Computed values

Task: estimate the HSE06+SOC result for n-type carriers in monoclinic Sn(BF<sub>4</sub>)<sub>2</sub> in C2/m.
Answer: Seebeck coefficient S at T = 300 K and doping concentration 1e+18 cm⁻³ -531 μV/K, Seebeck coefficient S at T = 300 K and doping concentration 1e+19 cm⁻³ -335 μV/K, Seebeck coefficient S at T = 300 K and doping concentration 1e+20 cm⁻³ -153 μV/K and Seebeck coefficient S at T = 300 K and doping concentration 1e+21 cm⁻³ -42 μV/K